Simulation summary

When the (010) facet of InN2Sc (space group Pmma) (8.1 Å film) is calculated with r²SCAN, the E_vac − E_CBM is 3.60 eV. When a (100) thin film of InP (about 14 Å thick, with As for the outermost P) is calculated with HSE06, the E_vac − E_CBM is 3.76 eV. When the (100) surface of K3H2F (space group Immm) (9.7 Å film) is calculated with PBEsol+D3(BJ), the E_vac − E_CBM is 0.81 eV. We ran r2SCAN+D4 on the (11-20) facet of AlCdSbSe (space group R3m) (19.5 Å film) and found that its E_vac − E_CBM is 4.02 eV. We ran PBEsol on the (11-20) facet of As2Ga4InSb3 (space group R3m) (6.4 Å film) and found that its E_vac − E_CBM is 4.67 eV. When a 2D sheet of MnS2 (space group P-3m1) (3 layers) is calculated with r2SCAN+rVV10, the E_vac − E_CBM is 5.60 eV. When the (100) facet of HI2K (space group I4/mcm) (3.9 Å film) is calculated with HSE06, the E_vac − E_CBM is 1.94 eV. When the (010) surface of AgZnGaSe3 (space group Cm) (8.0 Å film) is calculated with HSE06, the E_vac − E_CBM is 3.75 eV. When the (010) surface of Cu2SnS3 (space group Fdd2) (11.4 Å film) is calculated with HISS, the E_vac − E_CBM is 4.55 eV. When the (100) facet of BaBi2CaZn (space group Cmc21) (4.8 Å film) is calculated with HSE06, the E_vac − E_CBM is 2.29 eV. We ran optB88-vdW on the (100) facet of InLiS2 (space group Pna21) (10.3 Å film) and found that its E_vac − E_CBM is 4.43 eV. When the (100) facet of AlGaSb2 (space group Pca21) (15.0 Å film) is calculated with optB88-vdW, the E_vac − E_CBM is 4.28 eV. We ran r²SCAN on the (100) facet of AsGa2In3Sb4 (space group Imm2) (8.9 Å film) and found that its E_vac − E_CBM is 3.99 eV. When a sheet of Sn3O4 (space group P21/c) (1 layer) is calculated with HSE06+D3, the E_vac − E_CBM is 2.11 eV. When the (11-20) surface of Rb2K2CdP2 (space group R-3m) (11.6 Å film) is calculated with r²SCAN, the E_vac − E_CBM is 1.81 eV. When a 2D sheet of BrPoRh (space group C2/m) (1 layer) is calculated with optB88-vdW, the E_vac − E_CBM is 4.18 eV.